DFT results

formula & space group & method & result \\
\hline
ThSr2BaSe7 & Imm2, no. 44 & r2SCAN+rVV10 & mean Bader basin volume (Ba) 24.7 Å³; mean Bader basin volume (Sr) 20.8 Å³; mean Bader basin volume (Th) 20.7 Å³; mean Bader basin volume (Se) 34.5 Å³ \\
SnHgTl2Se4 & I-42m, no. 121 & r2SCAN+rVV10 & mean Bader basin volume (Tl) 27.9 Å³; mean Bader basin volume (Hg) 24.3 Å³; mean Bader basin volume (Sn) 19.6 Å³; mean Bader basin volume (Se) 30.9 Å³ \\
Ru4La3Si12 & Cmce, no. 64 & DFT (r2SCAN) & mean Bader basin volume (La) 19.4 Å³; mean Bader basin volume (Ru) 18.7 Å³; mean Bader basin volume (Si) 15.8 Å³ \\
La3PtGa5O14 & P321 & DFT (r2SCAN) & mean Bader basin volume (La) 18.9 Å³; mean Bader basin volume (Pt) 12.6 Å³; mean Bader basin volume (Ga) 8.4 Å³; mean Bader basin volume (O) 13.8 Å³ \\
NaV3Br8 & R-3m & r2SCAN+U+rVV10 & mean Bader basin volume (Na) 8.3 Å³; mean Bader basin volume (V) 11.6 Å³; mean Bader basin volume (Br) 33.9 Å³ \\
Pd6Ba2SbTe & C2/m, no. 12 & DFT (r2SCAN) & mean Bader basin volume (Ba) 27.4 Å³; mean Bader basin volume (Pd) 22.2 Å³; mean Bader basin volume (Sb) 24.9 Å³; mean Bader basin volume (Te) 27.5 Å³ \\
AlSrGe & P6_3/mmc, no. 194 & DFT (r2SCAN) & mean Bader basin volume (Sr) 20.5 Å³; mean Bader basin volume (Al) 16.4 Å³; mean Bader basin volume (Ge) 39.5 Å³ \\
NaTlAg2Cl6 & R3 & r2SCAN+rVV10 & mean Bader basin volume (Na) 9.1 Å³; mean Bader basin volume (Tl) 17.8 Å³; mean Bader basin volume (Ag) 20.0 Å³; mean Bader basin volume (Cl) 29.2 Å³ \\
Zn5AgCa6 & Cmmm, no. 65 & DFT (r2SCAN) & mean Bader basin volume (Ca) 15.4 Å³; mean Bader basin volume (Ag) 35.6 Å³; mean Bader basin volume (Zn) 33.2 Å³ \\
AcYRb2O4 & P2/m, no. 10 & DFT (r2SCAN) & mean Bader basin volume (Rb) 24.9 Å³; mean Bader basin volume (Y) 13.4 Å³; mean Bader basin volume (Ac) 22.0 Å³; mean Bader basin volume (O) 17.1 Å³ \\
GaBaON & Pca2_1, no. 29 & DFT (r2SCAN) & mean Bader basin volume (Ba) 24.4 Å³; mean Bader basin volume (Ga) 9.1 Å³; mean Bader basin volume (O) 16.6 Å³; mean Bader basin volume (N) 14.6 Å³ \\
InZn2Sr5 & I4/mcm, no. 140 & DFT (r2SCAN) & mean Bader basin volume (Sr) 26.3 Å³; mean Bader basin volume (Zn) 43.9 Å³; mean Bader basin volume (In) 76.7 Å³ \\
La3Ni2Si3 & Cmcm & DFT (r2SCAN) & mean Bader basin volume (La) 23.3 Å³; mean Bader basin volume (Ni) 16.6 Å³; mean Bader basin volume (Si) 22.0 Å³ \\
Na2MoO3(SeO3) & P213 & DFT (r2SCAN) & mean Bader basin volume (Na) 9.2 Å³; mean Bader basin volume (Mo) 9.3 Å³; mean Bader basin volume (Se) 16.6 Å³; mean Bader basin volume (O) 16.6 Å³ \\
CoPbCsCl5 & C2/c, no. 15 & r2SCAN+U+rVV10 & mean Bader basin volume (Cs) 38.8 Å³; mean Bader basin volume (Pb) 24.6 Å³; mean Bader basin volume (Co) 13.2 Å³; mean Bader basin volume (Cl) 35.3 Å³ \\
ZrLa2Cs2Se6 & C2/m, no. 12 & r2SCAN+rVV10 & mean Bader basin volume (Cs) 39.1 Å³; mean Bader basin volume (La) 22.2 Å³; mean Bader basin volume (Zr) 13.8 Å³; mean Bader basin volume (Se) 39.2 Å³ \\